DFT results

V3Co [Pm-3n], Al substituting for V, 1 in 24 by PET-MAD-S 1.6 (machine-learned potential) -> ΔE_sub 0.18 eV